First-principles data

- TiMoS2Se2 in P3m1: PBE+D3(BJ) volume per atom 19.0 Å^3/atom
- SnSi2O6 in C2: PBE theoretical smallest direct gap 3.414 eV
- Zn2HfSnO6 in R3, +0.8% biaxial strain in the (11-20) plane: PBE theoretical smallest direct gap 2.335 eV
- Ge2Sb2Te5 in Cm, +2.4% biaxial strain in the (100) plane: r2SCAN mean biaxial stress (tension positive) 1.264 GPa